According to PBEsol, NbVN2 (P3m1) has a volume per atom of 11.6 Å³/atom.